According to WC, CsRbAu2F8 (Imm2) (remark: doubtful: the cell and its end members may not have kept one structure) has an energy relative to the composition-weighted average of CsAuF4 and RbAuF4 in their Immm forms of 1.986 meV atom⁻¹.